Q: What does rev-vdW-DF2 give for CH2C(C)O on the (0001) surface of ruthenium?
A: The net Bader charge of the adsorbate is -0.98 e, the ΔΦ upon adsorption (1 adsorbate per 1.02 nm²) is -0.11 eV and the maximum harmonic vibrational wavenumber of the adsorbate is 3118 cm-1.